Calculated properties

Crystal, System, Method, Remark, "Franck–Condon (vertical) charge transition level, -2 → -3, above the InAs valence band edge [eV]", "Reorganization energy in the final charge state, q = -2 → -3 [eV]", "Franck–Condon (vertical) charge transition level, -3 → -2, above the InAs valence band edge [eV]", "Reorganization energy in the final charge state, q = -3 → -2 [eV]", "1D configuration coordinate offset ΔQ, charge states -2/-3 [amu^½ Å]"
In vacancy near the interface of HfO₂ on In-terminated InAs(001), "6.7 Å into the InAs from interface 2, the lower cation-terminated (001) face of InAs against HfO2, at a site bonded to 4 As", HSE06, one site in one model; one charge is only metastable; this method missed its lab check, 1.03, 0.45, 0.35, 0.23, 5.5